Simulation summary

r2SCAN+rVV10 gives Ag2 Ca1 Te2 (space group P-3m1, no. 164) an average Ag vibrational frequency ωav of 67 cm⁻¹, an average Ca vibrational frequency ωav of 152 cm⁻¹ and an average Te vibrational frequency ωav of 101 cm⁻¹.
r²SCAN gives F1 O4 Sb3 (space group P21/c, no. 14) an average Sb vibrational frequency ωav of 159 cm⁻¹, an average O vibrational frequency ωav of 419 cm⁻¹ and an average F vibrational frequency ωav of 230 cm⁻¹.
r²SCAN predicts that Cr4 Cu1 In1 Se8 (space group F-43m, no. 216) has an average Cu vibrational frequency ωav of 110 cm⁻¹, an average In vibrational frequency ωav of 131 cm⁻¹, an average Cr vibrational frequency ωav of 223 cm⁻¹ and an average Se vibrational frequency ωav of 160 cm⁻¹.
r²SCAN gives Ag1 F5 Ir1 (space group C2/c, no. 15) an average Ag vibrational frequency ωav of 83 cm⁻¹, an average Ir vibrational frequency ωav of 187 cm⁻¹ and an average F vibrational frequency ωav of 318 cm⁻¹.
r²SCAN predicts that La2 Mg1 O6 Ti1 (space group P21/c, no. 14) has an average La vibrational frequency ωav of 126 cm⁻¹, an average Mg vibrational frequency ωav of 352 cm⁻¹, an average Ti vibrational frequency ωav of 321 cm⁻¹ and an average O vibrational frequency ωav of 396 cm⁻¹.
r²SCAN predicts that double perovskite Sr2InNbO6 (space group P21/c, no. 14) has an average Sr vibrational frequency ωav of 129 cm⁻¹, an average In vibrational frequency ωav of 186 cm⁻¹, an average Nb vibrational frequency ωav of 258 cm⁻¹ and an average O vibrational frequency ωav of 392 cm⁻¹.
r2SCAN+U predicts that Co1 F6 Fe1 Ni1 (space group P42nm, no. 102) has an average Ni vibrational frequency ωav of 234 cm⁻¹, an average Co vibrational frequency ωav of 221 cm⁻¹, an average Fe vibrational frequency ωav of 221 cm⁻¹ and an average F vibrational frequency ωav of 298 cm⁻¹.
r²SCAN predicts that T′-La2CuO4 (space group I4/mmm, no. 139) has an average La vibrational frequency ωav of 146 cm⁻¹, an average Cu vibrational frequency ωav of 195 cm⁻¹ and an average O vibrational frequency ωav of 348 cm⁻¹.
r²SCAN gives Na2GeTeO6 (space group P-31c) an average Na vibrational frequency ωav of 206 cm⁻¹, an average Ge vibrational frequency ωav of 285 cm⁻¹, an average Te vibrational frequency ωav of 256 cm⁻¹ and an average O vibrational frequency ωav of 482 cm⁻¹.
r²SCAN predicts that CuCo4InSe8 (space group F-43m) has an average Cu vibrational frequency ωav of 115 cm⁻¹, an average Co vibrational frequency ωav of 240 cm⁻¹, an average In vibrational frequency ωav of 138 cm⁻¹ and an average Se vibrational frequency ωav of 178 cm⁻¹.
r2SCAN+rVV10 predicts that Ba1 Pb5 S6 (space group C2/m, no. 12) has an average Ba vibrational frequency ωav of 92 cm⁻¹, an average Pb vibrational frequency ωav of 58 cm⁻¹ and an average S vibrational frequency ωav of 167 cm⁻¹.
r2SCAN+U predicts that Bi1 Mn1 O5 P1 (space group P21/c, no. 14) has an average Bi vibrational frequency ωav of 106 cm⁻¹, an average Mn vibrational frequency ωav of 189 cm⁻¹, an average P vibrational frequency ωav of 629 cm⁻¹ and an average O vibrational frequency ωav of 464 cm⁻¹.
r²SCAN predicts that Ba1 Cu8 P4 (space group I4/m, no. 87) has an average Ba vibrational frequency ωav of 73 cm⁻¹, an average Cu vibrational frequency ωav of 136 cm⁻¹ and an average P vibrational frequency ωav of 273 cm⁻¹.
r2SCAN+U predicts that Ba2Ce(CO3)3F (space group P21/m) has an average Ba vibrational frequency ωav of 101 cm⁻¹, an average Ce vibrational frequency ωav of 131 cm⁻¹, an average C vibrational frequency ωav of 1008 cm⁻¹, an average O vibrational frequency ωav of 489 cm⁻¹ and an average F vibrational frequency ωav of 218 cm⁻¹.
r2SCAN+rVV10 predicts that Ag2Ga2Te3S (space group C2) has an average Ag vibrational frequency ωav of 76 cm⁻¹, an average Ga vibrational frequency ωav of 165 cm⁻¹, an average Te vibrational frequency ωav of 114 cm⁻¹ and an average S vibrational frequency ωav of 252 cm⁻¹.
r²SCAN predicts that CrBe2 Laves phase has an average Cr vibrational frequency ωav of 242 cm⁻¹ and an average Be vibrational frequency ωav of 546 cm⁻¹.
r²SCAN predicts that Ga1 O6 Rh1 Zn3 (space group R3m, no. 160) has an average Zn vibrational frequency ωav of 189 cm⁻¹, an average Ga vibrational frequency ωav of 254 cm⁻¹, an average Rh vibrational frequency ωav of 245 cm⁻¹ and an average O vibrational frequency ωav of 480 cm⁻¹.
r²SCAN predicts that F6 Mg1 Rh1 (space group R-3, no. 148) has an average Mg vibrational frequency ωav of 318 cm⁻¹, an average Rh vibrational frequency ωav of 284 cm⁻¹ and an average F vibrational frequency ωav of 313 cm⁻¹.
r2SCAN+rVV10 gives Cd1 Cu2 Se3 Sn1 Te1 (space group Cm, no. 8) an average Cu vibrational frequency ωav of 118 cm⁻¹, an average Cd vibrational frequency ωav of 97 cm⁻¹, an average Sn vibrational frequency ωav of 135 cm⁻¹, an average Te vibrational frequency ωav of 117 cm⁻¹ and an average Se vibrational frequency ωav of 151 cm⁻¹.
r²SCAN predicts that O3 Sr1 Ta1 (space group Pnma, no. 62) has an average Sr vibrational frequency ωav of 106 cm⁻¹, an average Ta vibrational frequency ωav of 185 cm⁻¹ and an average O vibrational frequency ωav of 414 cm⁻¹.
r²SCAN predicts that Ag2Pt3O8 (space group C2/m) has an average Ag vibrational frequency ωav of 94 cm⁻¹, an average Pt vibrational frequency ωav of 195 cm⁻¹ and an average O vibrational frequency ωav of 466 cm⁻¹.
r²SCAN gives double perovskite La2MgPtO6 an average La vibrational frequency ωav of 130 cm⁻¹, an average Mg vibrational frequency ωav of 344 cm⁻¹, an average Pt vibrational frequency ωav of 199 cm⁻¹ and an average O vibrational frequency ωav of 411 cm⁻¹.
r2SCAN+rVV10 gives Cu1 H1 O5 Se1 Tl1 (space group P21/m, no. 11) an average Tl vibrational frequency ωav of 46 cm⁻¹, an average Cu vibrational frequency ωav of 198 cm⁻¹, an average H vibrational frequency ωav of 1668 cm⁻¹, an average Se vibrational frequency ωav of 323 cm⁻¹ and an average O vibrational frequency ωav of 428 cm⁻¹.
r2SCAN+U gives Ag1 Ni1 O8 S2 (space group P-1, no. 2) an average Ag vibrational frequency ωav of 107 cm⁻¹, an average Ni vibrational frequency ωav of 207 cm⁻¹, an average S vibrational frequency ωav of 658 cm⁻¹ and an average O vibrational frequency ωav of 509 cm⁻¹.
r²SCAN predicts that alpha-MgH2 (space group P42/mnm) has an average Mg vibrational frequency ωav of 245 cm⁻¹ and an average H vibrational frequency ωav of 1012 cm⁻¹.
r²SCAN gives CaCu5-type SrPt5 an average Sr vibrational frequency ωav of 116 cm⁻¹ and an average Pt vibrational frequency ωav of 116 cm⁻¹.
r²SCAN predicts that CaIr2O6 (space group P-31m) has an average Ca vibrational frequency ωav of 196 cm⁻¹, an average Ir vibrational frequency ωav of 192 cm⁻¹ and an average O vibrational frequency ωav of 459 cm⁻¹.
r2SCAN+U gives Zn2Al3CrO8 (space group R-3m) an average Zn vibrational frequency ωav of 200 cm⁻¹, an average Al vibrational frequency ωav of 425 cm⁻¹, an average Cr vibrational frequency ωav of 345 cm⁻¹ and an average O vibrational frequency ωav of 518 cm⁻¹.
r²SCAN predicts that Ru3 W1 (space group P63/mmc, no. 194) has an average W vibrational frequency ωav of 121 cm⁻¹ and an average Ru vibrational frequency ωav of 187 cm⁻¹.
r²SCAN predicts that Cd2 P2 Sr1 (space group P-3m1, no. 164) has an average Sr vibrational frequency ωav of 111 cm⁻¹, an average Cd vibrational frequency ωav of 95 cm⁻¹ and an average P vibrational frequency ωav of 240 cm⁻¹.
r2SCAN+rVV10 predicts that Ge1 In1 S3 (space group C2/m, no. 12) has an average In vibrational frequency ωav of 107 cm⁻¹, an average Ge vibrational frequency ωav of 202 cm⁻¹ and an average S vibrational frequency ωav of 243 cm⁻¹.
r²SCAN gives β-La2WO6 (space group P212121, no. 19) an average La vibrational frequency ωav of 129 cm⁻¹, an average W vibrational frequency ωav of 190 cm⁻¹ and an average O vibrational frequency ωav of 416 cm⁻¹.